## clean (111) surface of iridium, surface Ir atom (bonded to 9 Ir, and to C of the adsorbate; 0.2 Å above the adsorbate-free surface's top heavy atom) beside reacted COS (split into CO (on Ir) and S (on Ir)), coverage 0.98 per nm²
r2SCAN ΔSCF on r2SCAN+rVV10 geometries results
remark: its lab check passed, but had no case like this; other products may be lower
core-level Ir 4f7/2 binding energy (from the Fermi level, calibrated to one measured line): 61.06 eV
core-level Ir 4f7/2 binding-energy shift (relative to the substrate's own line): 0.25 eV
initial-state part of the Ir 4f7/2 shift (relative to the substrate's own line): -0.09 eV
final-state (screening) part of the Ir 4f7/2 shift (relative to the substrate's own line): 0.34 eV